First-principles data

r2SCAN predicts that the (111) orthorhombic TaNbMo surface (No. 42) has a surface energy γ of 2.92 J m⁻².
r²SCAN+rVV10 gives the (11-20) hexagonal Ba3(BO3)P surface (No. 194) a surface energy γ of 0.78 J m⁻².
r2SCAN predicts that the (211) A15 Mo3Ge surface has a surface energy γ of 2.55 J m⁻².
PBE gives the (20-21) WC-type molybdenum phosphide surface a surface energy γ of 2.09 J m⁻².